monoclinic La2Zr2O7 (C2/m, no. 12), Mn incorporated on the Zr sublattice, growth conditions giving the lowest defect formation energy
functional: r2SCAN with HSE06 band edges
formation energy ΔE_f with the Fermi level at the center of the bandgap: 1.51 eV

cubic ScMoF6 (Fm-3m, no. 225)
functional: r2SCAN+SOC
magnetocrystalline anisotropy constant: -0.0066 MJ/m³
anisotropy energy E_ani: -0.0055 meV per magnetic atom